Simulation summary

Calculations on InSbS3 (space group Pnma) with the study of doping limits (r2SCAN+rVV10, against HSE06's band edges) yield an E_C − E_F at the n-type doping limit of 0.21 eV, a p-type doping limit relative to the valence band maximum of 0.77 eV and a min(n-type doping limit below CBM, p-type doping limit above VBM) of 0.21 eV.
With r²SCAN, we obtain for the (110) surface of La5IrSe4 (space group I4/mmm) a surface formation energy of 0.60 J m⁻².
Calculations on the (010) face of Sc7Ga2Te2 (space group Imm2) with RPBE yield a DFT-RPBE adsorption energy E_ads of H of -1.13 eV.
Calculations on the (10-2) face of Ni3PdGe4 (space group P21/m) (spin-unpolarized) with r²SCAN yield a surface formation energy of 1.39 J m⁻².
With r²SCAN, we obtain for the (10-14) surface of Zn2ScSbO6 (space group R3) a surface formation energy of 1.42 J m⁻².
With r²SCAN, we obtain for the (211) surface of Ti6Ir7Ga16 (space group Fm-3m) a surface formation energy of 1.45 J m⁻².
With GGA-PBEsol, we obtain for the (310) face of Sc6Ru7Al16 (space group Fm-3m) a surface formation energy of 2.01 J m⁻².
With r²SCAN, we obtain for the (110) surface of Heusler Cu2HfAl (space group Fm-3m) an adsorption energy E_ads of F at the r2SCAN level of -2.333 eV.
Calculations on Y2Mg3In3 (space group Pmmm) with r2SCAN+rVV10 yield an average volume per atom of 23.9 Å^3/atom.
With HSE, we obtain for ZrTaO4 (space group P21/c) an average volume per atom of 12.3 Å^3/atom.
Calculations on CuIn3Sb2Te2 (space group Cm) with HSE yield a calculated electronic band gap of 0.51 eV.
With r²SCAN, we obtain for Sr16Al24O48Se3Br (space group F-43m) a net magnetization of 0.00 μB per atom.
With the study of a molecule's splitting in DFT (r2SCAN, on a path from the gas that only a learned potential relaxed), we obtain for the (112) face of Zr5N2 (space group C2/c) (remark: on (112)) a dissociative adsorption barrier of gas-phase H2 (r2SCAN) of 0 eV.
With r2SCAN+U, we obtain for Rb16NiFe15F48 (space group Fmmm) a crystallographic density D_x of 4.54 g/cm³ and an energy relative to competing phases of 0 meV per atom.
With HSE, we obtain for Y2SiP (space group Cmcm) a calculated electronic band gap of 0.00 eV.
Calculations on the (031) face of Ir2Zn2B (space group Cmcm) with r²SCAN (remark: perhaps lowered by a distortion) yield a surface formation energy of 1.79 J m⁻².
With r²SCAN, we obtain for the (001) face of Zr3TiO8 (space group I-42m) (remark: on the second side of (001), next to O, Ti and Zr) a H2 dissociated-state energy with the fragments next to each other (r2SCAN meta-GGA) of 0.28 eV.
Calculations on neutral V_Co in L21 Co2FeSi with r²SCAN yield a vacancy-induced change in total magnetic moment of -2.72 Bohr magnetons.
With r²SCAN, we obtain for Nb3Mo2O12 (space group Pbcn) a G-modulus of 28 GPa and a Young's modulus of 74 GPa.
With r²SCAN, we obtain for LaPd2Ga2 (space group P4/nmm) a net magnetization of 0.00 μB per atom.
Calculations on Y4InN3 (space group P63/mmc) with r²SCAN yield a net magnetization of 0.00 μB per atom.
With r²SCAN, we obtain for Sc5Rh2Ga5 (space group Immm) a specific surface energy of the easiest face in its most favourable termination of 1.37 J m⁻².
With r²SCAN, we obtain for the (112) face of ZrFeIr (space group Imma) a work function φ of 4.09 eV.
Calculations on Sm3GaO6 (space group Cmc21) with r²SCAN yield an E_f of -3.37 eV per atom.